First-principles data

## alpha-cristobalite SiO2 (101) surface carrying 4.9 × 10¹⁴ single silanols/cm², band of the Si-O stretch of OH bonded to Si (mixed with the bend of OH bonded to Si; motion of the slab's own bonds; the lower in wavenumber of 2 such; 3 modes per cell) at the reacting site before the step O-HfCl3* + glycol → O-HfCl2(OCH2CH2OH)* + HCl (earlier: HfCl4 binds at O-H and loses Cl as HCl), 1.6 nm² surface cell
r²SCAN+rVV10 results
remark: such values missed their lab check in r2SCAN+rVV10
harmonic vibrational frequency (intensity-weighted average): 916 cm⁻¹